Gd2O2ICl (P4mm) by r2SCAN+rVV10 → hole effective mass mh* in the (001) plane 0.59 m_0, mh* along c 41 m_0
ordered Ba0.25Sr0.75Cl2 (I4/mmm) by r2SCAN+rVV10 → hole effective mass mh* in the (001) plane 1.2 m_0, mh* along c 1.2 m_0
AlTiTaO6 (P-31c) by DFT (r2SCAN) → hole effective mass mh* in the (001) plane 3.4 m_0, mh* along c 0.46 m_0
RhSi3P3 (P2_1) by DFT (r2SCAN) → b-axis hole mass mh,b 0.37 m_0, effective hole mass along a direction 12° from the a axis 1.3 m_0, effective mass of holes at 12° to the ab-plane normal 2.4 m_0
Ag(O2)F (Cmcm) by r2SCAN+rVV10 → mh* along c 2.7 m_0, a-axis hole effective mass 4.5 m_0, b-axis hole mass mh,b 25 m_0
iron chromite (Cmcm) by r2SCAN+U → a-axis hole effective mass 3.0 m_0, b-axis hole mass mh,b 16 m_0
MgGa2TeSe6 (C2/c) by r2SCAN+rVV10 → hole effective mass at 5° from [101] 0.36 m_0, hole effective mass at 21° from the c axis 2.0 m_0, b-axis hole mass mh,b 4.5 m_0
TlPH2Se2 (C2/m) by r2SCAN+rVV10 → b-axis hole mass mh,b 0.84 m_0, effective hole mass along a direction 14° from the a axis 1.4 m_0, effective mass of holes at 14° to the ab-plane normal 2.0 m_0
RuSbAs (Pmn2_1) by DFT (r2SCAN) → a-axis hole effective mass 0.59 m_0, b-axis hole mass mh,b 0.66 m_0, mh* along c 0.67 m_0
Ba3Ga2Sb4 (C2/c) by r2SCAN+rVV10 → hole effective mass at 6° from the c axis 0.17 m_0, mh at 6° to the (100) plane normal 0.63 m_0, b-axis hole mass mh,b 0.81 m_0
Fe4O3F5 (Cmcm) by r2SCAN+U → mh* along c 5.3 m_0, a-axis hole effective mass 23 m_0
Sr3GaP3 (Cmce) by r2SCAN+rVV10 → mh* along c 0.41 m_0, b-axis hole mass mh,b 1.3 m_0, a-axis hole effective mass 1.9 m_0
Li4InOsO6 (C2) by DFT (r2SCAN) → b-axis hole mass mh,b 3.5 m_0, effective hole mass along a direction 19° from the a axis 7.8 m_0, effective mass of holes at 19° to the ab-plane normal 17 m_0
NaSbBr2Cl4 (P4_2/m) by r2SCAN+rVV10 → hole effective mass mh* in the (001) plane 6.5 m_0, mh* along c 22 m_0
Li2Ca3NpO6 (C2/m) by DFT (r2SCAN) → effective hole mass along a direction 3° from the a axis 43 m_0
CuAsCl (R-3m) by r2SCAN+rVV10 → hole effective mass mh* in the (001) plane 2.9 m_0, mh* along c 0.44 m_0
DyFeGe2O7 (C2/m) by r2SCAN+U → b-axis hole mass mh,b 6.2 m_0, a-axis hole effective mass 14 m_0, hole effective mass perpendicular to the ab plane 33 m_0
TlInCr2O8 (C2/m) by DFT (r2SCAN) → mh* along c 0.91 m_0, b-axis hole mass mh,b 20 m_0, hole effective mass along a* 44 m_0
CaHgCdF6 (P42nm) by DFT (r2SCAN) → hole effective mass mh* in the (001) plane 2.6 m_0, mh* along c 18 m_0
Na2SrCeBr8 (P2/m) by r2SCAN+rVV10 → hole effective mass at 9° from [101] 2.9 m_0, hole effective mass at 6° from [10−1] 19 m_0
CaGeSeO6 (P312) by DFT (r2SCAN) → hole effective mass mh* in the (001) plane 11 m_0, mh* along c 6.3 m_0
TiTe5 (Cm) by r2SCAN+rVV10 → a-axis hole effective mass 0.13 m_0, b-axis hole mass mh,b 0.36 m_0, hole effective mass perpendicular to the ab plane 12 m_0
C5H4NI (Fdd2) by r2SCAN+rVV10 → mh* along c 0.63 m_0, a-axis hole effective mass 6.9 m_0, b-axis hole mass mh,b 9.3 m_0
C16H6AuCuF10N2 (P1) by r2SCAN+rVV10 → a-axis hole effective mass 0.69 m_0
Mg2ZnN2 (C2/m) by DFT (r2SCAN) → effective hole mass along a direction 9° from the a axis 1.2 m_0, effective mass of holes at 9° to the ab-plane normal 2.3 m_0, b-axis hole mass mh,b 5.4 m_0
Cu(H2PO2)2 (Pbca) by r2SCAN+rVV10 → a-axis hole effective mass 4.6 m_0, b-axis hole mass mh,b 6.9 m_0
Ag2MgCr2O8 (Amm2) by DFT (r2SCAN) → a-axis hole effective mass 3.0 m_0, mh* along c 3.8 m_0, b-axis hole mass mh,b 6.9 m_0
C8H13BaCoNO10 (P-1) by r2SCAN+U+rVV10 → hole effective mass at 17° from [01−1] 4.9 m_0, hole effective mass at 12° from [1−1−1] 7.1 m_0, effective hole mass along a direction 13° from the a axis 15 m_0
LiAgF4 (C2/c) by DFT (r2SCAN) → b-axis hole mass mh,b 2.0 m_0, hole effective mass at 30° from [101] 4.0 m_0, hole effective mass at 14° from [10−1] 4.6 m_0
RbNaTe (P4/nmm) by r2SCAN+rVV10 → hole effective mass mh* in the (001) plane 1.1 m_0, mh* along c 23 m_0
CaCuCmO3Cl (P4/nmm) by DFT (r2SCAN) → hole effective mass mh* in the (001) plane 5.5 m_0
Cm2SnI2 (P-3m1) by r2SCAN+rVV10 → hole effective mass mh* in the (001) plane 0.80 m_0, mh* along c 14 m_0